Simulation summary

formula	space group	case	theory	remark	result
zirconium indium nitride (Zr2InN)	P6_3/mmc	F interstitial	PBEsol	-	binding energy of one added F atom 2.29 eV; volume that one added F atom takes up 8.7 Å³; change of the cell's net moment with one F atom added 0.00 μB
aluminum germanide (Al5Ge)	Cmmm	F interstitial	PBEsol	sensitive to the k-mesh	binding energy of one added F atom 2.63 eV
orthorhombic beryllium silicon nitride	Pna2_1	F interstitial	r2SCAN	-	binding energy of one added F atom -2.38 eV; volume that one added F atom takes up 12.5 Å³; change of the cell's net moment with one F atom added 1 μB
rutile SnO2	P42/mnm	interstitial F	r2SCAN	with the framework broken	binding energy of one added F atom -1.24 eV
diniobium carbide	P-3m1	F interstitial	r2SCAN	-	binding energy of one added F atom 1.92 eV; volume that one added F atom takes up 9.0 Å³; change of the cell's net moment with one F atom added 0.00 μB
Mg2Ag5Sn	Pbam	interstitial F	r2SCAN	-	binding energy of one added F atom 3.23 eV; volume that one added F atom takes up 14.6 Å³; change of the cell's net moment with one F atom added 0.00 μB
BaMg3Ga2 intermetallic	C2/m	F interstitial	r2SCAN	-	binding energy of one added F atom 5.03 eV; volume that one added F atom takes up 7.5 Å³; change of the cell's net moment with one F atom added 0.00 μB
tricopper silicide	P6_3/mmc	F interstitial	r2SCAN	-	binding energy of one added F atom 0.72 eV; volume that one added F atom takes up 15.8 Å³; change of the cell's net moment with one F atom added 0.00 μB